First-principles data

Formula & Symmetry & Method & Remark & Result \\
\hline
ScInAlN3 & P3m1 & hybrid DFT (HSE06) & doubtful & hole mass (harmonic mean over directions) 0.664 m_e \\
Pb6ZnTe7 & I4/mmm & DFT (r2SCAN) & - & hole mass (harmonic mean over directions) 0.199 m_e \\
Pb6SiO8 & F-43m & DFT-LDA & doubtful & hole mass (harmonic mean over directions) 1.889 m_e \\
BaCu2SnS2Se2 & C2 & DFT (PBEsol) & - & hole mass (harmonic mean over directions) 0.669 m_e \\
Ga2IBr3 & Cm & r2SCAN+D3(BJ) & - & hole mass (harmonic mean over directions) 1.010 m_e; shear modulus (Hill average) 6.28 GPa; Young's modulus (Hill average) 15.78 GPa; highest zone-centre vibration of the computed cell 320.8 cm⁻¹; energy of mixing from GaI2 and GaBr2 in the C2/m structure 6.072 meV/atom; Poisson's ratio (Hill average) 0.258 \\
Na2ScO6Br & R-3 & DFT (r2SCAN) & - & hole mass (harmonic mean over directions) 3.314 m_e \\
Cs2Cd2BrCl5 & Cm & DFT (r2SCAN) & doubtful & hole mass (harmonic mean over directions) 2.050 m_e \\
Cs3LaSc2S6 & Cm & DFT (PBEsol) & doubtful & hole mass (harmonic mean over directions) 0.709 m_e \\
In2Ga3P3As2 & R3m & DFT (r2SCAN) & - & hole mass (harmonic mean over directions) 0.179 m_e \\
Be2Br3I & Cm & TASK & doubtful & hole mass (harmonic mean over directions) 4.629 m_e \\
CsNa2TlCl4 & P2/m & DFT (r2SCAN) & - & hole mass (harmonic mean over directions) 1.382 m_e \\
Mg2CdZnSeS3 & Cm & DFT (r2SCAN) & doubtful & hole mass (harmonic mean over directions) 0.627 m_e \\
TlHSnF6 & P1 & DFT (PBEsol) & doubtful & hole mass (harmonic mean over directions) 2.920 m_e \\
Ag2TeBr6 & R-3 & TM & doubtful & hole mass (harmonic mean over directions) 1.201 m_e \\
Rb2Ra2O3 & C2/m & DFT (PBEsol) & doubtful & hole mass (harmonic mean over directions) 1.910 m_e \\
Mg3Sn2Te5 & C2/m & r2SCAN+SOC & - & hole mass (harmonic mean over directions) 0.161 m_e \\
CuScTe2 & R3m & DFT (r2SCAN) & - & hole mass (harmonic mean over directions) 0.572 m_e \\
HfRhP & F-43m & DFT (PBEsol) & - & hole mass (harmonic mean over directions) 0.319 m_e; shear modulus (Hill average) 59.37 GPa; Young's modulus (Hill average) 160.5 GPa; elastic constant C11 234.4 GPa; elastic constant C12 152.7 GPa \\
NaAuH2 & R-3m & DFT-LDA & doubtful: it relaxed to a cell whose proportions differ from the given one's by over 8% & hole mass (harmonic mean over directions) 0.283 m_e; shear modulus (Hill average) 7.07 GPa; Young's modulus (Hill average) 19.87 GPa; elastic constant C11 36.31 GPa; elastic constant C12 28.95 GPa; elastic constant C13 31.38 GPa \\
Tl2SBr3Cl3 & Fmm2 & DFT-LDA & doubtful & hole mass (harmonic mean over directions) 0.806 m_e \\
Ba2MgCaSe4 & P2/m & DFT (r2SCAN) & - & hole mass (harmonic mean over directions) 0.448 m_e \\
CsRb2Au3P2 & R-3m & DFT-LDA & - & hole mass (harmonic mean over directions) 0.363 m_e \\
SrPbSO6 & P312 & TASK & doubtful & hole mass (harmonic mean over directions) 5.056 m_e \\
CsRbZn2Sb2 & P-3m1 & DFT (r2SCAN) & - & hole mass (harmonic mean over directions) 0.116 m_e \\